First-principles data

* LaCuSnTeSe2 [No. 63]: r2SCAN+rVV10 distance between the nearest copper and selenium atoms 2.46 Å, distance between the nearest copper and tellurium atoms 2.67 Å, distance between the nearest lanthanum and selenium atoms 2.99 Å, distance between the nearest tin and selenium atoms 3.04 Å